DFT results

Task: estimate the DFT-HSE06 result for BrHoO₄W in P1̄ (remark: 4f levels left out).
Answer: theoretical band gap 3.7 eV

As measured, Hg2O7Ta2 (Fd-3m) has a band gap of 1.8 eV (n-type electrode).
Task: estimate the DFT-HSE06 result for Hg₂O₇Ta₂ in Fd3̄m.
Answer: theoretical band gap 2.1 eV